| formula | case | method | remark | result |
|---|---|---|---|---|
| amorphous InGaZnO4 (cooled at 270 K/ps) | O atom (bonded to 1 In, 1 Ga and 1 Zn; to 1 In, 1 Ga and 2 Zn without the defect; 2.76 Å from the defect) at an O vacancy (charge 0; the missing O was bonded to 3 In and 1 Ga; nearest metals In at 1.5 Å, In at 2.1 Å, In at 2.4 Å, Ga at 2.8 Å and In at 3.7 Å) | HSE06 on r2SCAN geometries | such values missed their lab check; a learned potential made the glass; the sign means little, as η is near 1 | ¹⁷O QCC (C_Q) 3.22 MHz |
| amorphous indium gallium oxide with an atomic In:Ga ratio of 3:1 | O atom (bonded to 3 In; 3.35 Å from the defect) at an O vacancy holding two H (charge +2; as one H on metal and a hydroxyl; the missing O was bonded to 2 In and 2 Ga; nearest metals Ga at 2.0 Å, In at 2.2 Å, Ga at 2.2 Å, In at 2.7 Å and Ga at 3.4 Å) | r²SCAN | such values missed their lab check; a learned potential made the glass | ¹⁷O QCC (C_Q) 3.22 MHz; quadrupole asymmetry parameter η 0.10 |